DFT results

formula	space group	functional	remark	result
CsLiPaSe3	Cmcm	r2SCAN+rVV10 shifted to the HSE06 gap	-	RI at 589 nm (along a) 2.34; RI at 589 nm (along b) 2.15; c-axis refractive index at 589 nm 2.29
Y5Co2Al2	Pbam	r²SCAN	-	largest magnetic moment from the spin density integrated over an atomic sphere 1.09 μB; ΔE (lowest non-altermagnetic order minus lowest altermagnetic order) -14 meV per magnetic atom
C18H33N3O5	P1	r2SCAN+rVV10 shifted to the HSE06 gap	-	RI (long-wavelength limit) 1.58; ε∞ 2.48; refractive index at a wavelength of 589 nm 1.59; optical anisotropy Δn in the long-wavelength limit 0.078; birefringence (λ = 589 nm) 0.085; νd 58
Ag4SiS4	C2	r²SCAN	-	distance to the convex hull 87 meV atom⁻¹; cohesive energy per atom 3.39 eV atom⁻¹; density 5.26 g/cm^3
ScHfN2	P63/mmc	r²SCAN	-	density of states at the Fermi level 0.26 per eV per atom
ScMgZr6	Amm2	r²SCAN	metallic, and in good metals electrons carry most of the heat	B/G 2.09; longitudinal wave velocity 4.95 km/s; transverse wave speed cT 2.68 km/s; mean sound velocity vm 2.99 km/s; θD 311 K; glass limit of κ_lat 0.70 W/mK
CaLa2Pt	Cmcm	r²SCAN	-	worst-axis ρ0λ 32.1 ×10⁻¹⁶ Ω m²
Cs2WO4	Pnma	r²SCAN	-	dE_g/dP 205 meV/GPa; calculated change in band gap per unit volumetric strain -4.38 eV; calculated change in the smallest direct energy gap per unit volumetric strain -4.38 eV; bulk modulus 21.3 GPa
Y2W2O9	P21/c	r²SCAN	-	C44 23.9 GPa; C55 85.9 GPa; C66 79.5 GPa; C15 -33.6 GPa; C25 -3.3 GPa; C35 24.6 GPa
Tl4TeSe	P21/m	r2SCAN+rVV10	-	principal EFG component Vzz at the Te site 9.91 ×10²¹ V/m²; (Vxx − Vyy)/Vzz at the Te site 0.53; principal EFG component Vzz at the Se site 5.75 ×10²¹ V/m²; (Vxx − Vyy)/Vzz at the Se site 0.11
CaCuBi	P63/mmc	r2SCAN+rVV10	-	percentage of solar radiation absorbed by an opaque slab 51 %; light transmittance τv of a 10 nm layer 15 %; width of the hyperbolic region 0.00 eV; absorptive part ε2 of the interband dielectric function averaged from 800 to 2500 nm 4.3
MgCu2P2	P-3m1	r²SCAN	-	atomic volume 15.6 Å^3/atom